Simulation summary

Crystal; Case; Functional; Remark; Result
2H-stacked MoSe2 (P63/mmc) in which chlorine substitutes for 2.08% of the selenium atoms (impurity density 6.7×10²⁰ cm⁻³); bulk, neutral dopants in a periodic supercell, pristine r2SCAN+rVV10 lattice constants, 3m site symmetry, SOC neglected; r2SCAN on r2SCAN+rVV10 geometries; "not checked against measurements; another form is close in energy, and other methods may prefer it"; "energy of the conduction-band valley at fractional position 0.25 along the K→H line relative to the conduction-band minimum, undoped host 0.179 eV; depth of the K valence valley below the VBM, undoped host 0.323 eV; change upon doping in how far the K valence valley lies below the VBM -0.005 eV"
non-crystalline CaMgSi2O6; one N2 molecule, at one cell's bottleneck, in a ring of 1 Ca, 1 Mg, 3 Si and 5 O atoms, centred 1.49 Å from the nearest atom of the undisturbed glass, closest contact N to O 2.34 Å; PBE0-D3(BJ) on r2SCAN+rVV10 geometries; "not checked against measurements; a learned potential made the glass; bonds of the glass change; a lower path may be missing"; "permeation barrier (highest point on the lowest-barrier path through the glass, relative to the free gas) 3.52 eV; diffusion activation energy E_D (maximum along the most favourable pathway through the glass, measured from the most stable site) 2.78 eV"
Cl occupying the oxygen site in amorphous 5:1:6 In-Ga-Zn oxide; O site, d(O–Zn) = 1.94, 1.97, 2.03 Å and d(O–In) = 2.10 Å in the defect-free cell; HSE06 (relaxed in HSE06); "a learned potential made the glass; not checked against measurements; one site in one model; includes a lasting rearrangement of the glass"; energy of the oxygen vacancy filling reaction with half a molecule of Cl2 (defect charge +2 unfilled and +1 filled, Fermi level at the conduction band minimum, negative if favoured) -1.55 eV
bare (10-10) face of AlN; "C atom (in C6H16NSi; bonded to 3 H and C; C-C 1.54 Å; one of 3 alike) of reacted SiH3(NiPr2) (split into C6H16NSi (on Al and N) and H (on Al)), areal coverage of 1.08 per square nanometer"; r2SCAN ΔSCF on r2SCAN+rVV10 geometries; "not checked against measurements; other products may be lower"; "C 1s CLS vs. the C site with 3 H and one C as bonded neighbors in gas-phase SiH3(NiPr2) 0.05 eV; C 1s BE shift due to initial-state effects (ref. C bound to 3 H and C in SiH3(NiPr2) vapour) 1.63 eV; C 1s BE shift due to final-state effects (ref. C bound to 3 H and C in SiH3(NiPr2) vapour) -1.58 eV"
32-formula-unit anatase TiO2 cell containing 2 Al_Ti and 1 oxygen vacancy (V_O); most stable configuration found, cell and ions fully relaxed, C2/m symmetry, ideal anatase axes (a ≤ b), single-domain response at fixed strain, T = 0 K; LDA; the same calculation in r2SCAN+rVV10 missed its lab check; "ε_r along b between E = −1 and +1 MV/cm 47.9; induced dipole moment per unit volume along b in a 1 MV/cm field 4.15 μC cm⁻²; stored energy density at 1 MV/cm along the b axis 2.07 J/cm³"
silver (111) surface, bare before adsorption, with 13.9 × 10¹⁴ O atoms/cm² adsorbed; removal of one surface atom as Ag(g), in-plane supercell area: 0.86 nm2; r2SCAN+rVV10; "not checked against measurements; a rebuilt layer, which a real surface needn't reach; an upper bound"; lowest removal energy found among the sites, with any ligands supplied by the surface 3.56 eV
α-cristobalite SiO2(101) with 4.9 single silanols per nm²; band of the Si-O stretch of OH bonded to Si (2 modes per cell) at the reacting site before the step Hf-O-H* + InMe3 → Hf-O-InMe2* + CH4 (earlier: HfCl4 binds at O-H and loses Cl as HCl, then H2O replaces the grafted group's Cl with OH, releasing HCl (three times)), 1.6 nm² cell; rev-vdW-DF2; not checked against measurements; infrared band strength per cell for out-of-plane polarisation 100 km/mol
splitting of surface-bound Si2H6 into surface-bound SiH3SiH2 and H on the Co/Si-terminated (100) face of CoSi already carrying 3.4 CH2CHCH2 adsorbates per square nanometer; periodic surface cell of 1.17 square nanometres; r2SCAN+rVV10//rev-vdW-DF2; "not checked against measurements; the layer rearranges into a higher form than its reference, and a lower one may exist; an adsorbed state may be short-lived; it may split as it lands; the slab's lower magnetic state isn't used"; reaction energy at infinite separation of the adsorbed species 0.06 eV